ordered NiGe0.5Si0.5 (space group P21, monoclinic), (100) slab, t_film = 14.0 Å by DFT (PBE) -> mean nearest-neighbor separation 2.360 angstrom, slab thickness between the outermost nuclei 12.83 angstrom, shortest interatomic distance 2.265 angstrom
2H-GaSb, (10-10) slab, t_film = 11.2 Å by DFT (PBEsol) -> mean nearest-neighbor separation 2.616 angstrom, slab thickness between the outermost nuclei 9.290 angstrom, shortest interatomic distance 2.570 angstrom
ZnSiP2 (space group P3m1, trigonal), (11-20) slab, t_film = 9.5 Å by DFT (PBE) -> mean nearest-neighbor separation 2.240 angstrom, slab thickness between the outermost nuclei 8.391 angstrom, shortest interatomic distance 2.132 angstrom
SiC (space group P-6m2), sheet, 1 layer by rev-vdW-DF2 -> mean nearest-neighbor separation 1.786 angstrom, z_max − z_min of the atomic positions 0.000 angstrom, lattice parameter a 3.093 angstrom
Ta3Ti intermetallic (space group Cmmm, orthorhombic), (010) slab, t_film = 9.3 Å by DFT (PBE) -> mean nearest-neighbor separation 2.763 angstrom, slab thickness between the outermost nuclei 6.817 angstrom, shortest interatomic distance 2.757 angstrom
NbAl intermetallic (space group P-6m2, hexagonal), (11-20) slab, t_film = 8.8 Å by DFT (PBE) -> mean nearest-neighbor separation 2.775 angstrom, slab thickness between the outermost nuclei 7.020 angstrom, shortest interatomic distance 2.730 angstrom
titanium sulfide TiS2 (space group P-3m1, trigonal), ultrathin sheet, 3 ML by PBE+D3(BJ) -> mean nearest-neighbor separation 2.412 angstrom, z_max − z_min of the atomic positions 14.02 angstrom, mean interlayer distance 5.573 angstrom
scandium oxide Sc2O3 (space group R3m, rhombohedral), (11-20) slab, t_film = 8.5 Å by DFT (PBEsol) -> mean nearest-neighbor separation 1.984 angstrom, slab thickness between the outermost nuclei 7.372 angstrom, shortest interatomic distance 1.927 angstrom
ordered Mg0.5Zn0.5O (space group Pmc21, orthorhombic), (010) slab, t_film = 16.8 Å by DFT (PBEsol) -> mean nearest-neighbor separation 1.942 angstrom, slab thickness between the outermost nuclei 14.92 angstrom, shortest interatomic distance 1.888 angstrom
PtPdGe2 (space group Pmn21), (100) surface, 3.7 Å film by DFT (PBE) -> mean nearest-neighbor separation 2.549 angstrom, slab thickness between the outermost nuclei 2.798 angstrom, shortest interatomic distance 2.549 angstrom
magnesium cadmium zinc oxide MgCdZnO3 (space group P3m1, trigonal), (11-20) slab, t_film = 9.4 Å by DFT (PBE) -> mean nearest-neighbor separation 2.034 angstrom, slab thickness between the outermost nuclei 8.291 angstrom, shortest interatomic distance 1.875 angstrom
ordered NbAs0.5P0.5 (space group Imm2, orthorhombic), (010) slab, t_film = 3.4 Å by DFT (PBEsol) -> mean nearest-neighbor separation 2.430 angstrom, slab thickness between the outermost nuclei 4.781 angstrom, shortest interatomic distance 2.393 angstrom
cuprite (Cu2O), (111) slab, t_film = 7.3 Å by DFT (PBEsol) -> mean nearest-neighbor separation 1.826 angstrom, slab thickness between the outermost nuclei 6.135 angstrom, shortest interatomic distance 1.809 angstrom
L11 CoPt, (11-20) slab, t_film = 6.7 Å by DFT (PBEsol) -> mean nearest-neighbor separation 2.499 angstrom, slab thickness between the outermost nuclei 5.251 angstrom, shortest interatomic distance 2.391 angstrom
Ga3Se2S (space group Cm, monoclinic), ultrathin sheet, 2 ML by PBE+D3(BJ) -> mean nearest-neighbor separation 2.427 angstrom, z_max − z_min of the atomic positions 12.79 angstrom, mean interlayer distance 7.896 angstrom
GaAl2P2As (space group Imm2, orthorhombic), (100) slab, t_film = 11.7 Å by DFT (PBEsol) -> mean nearest-neighbor separation 2.359 angstrom, slab thickness between the outermost nuclei 10.40 angstrom, shortest interatomic distance 2.320 angstrom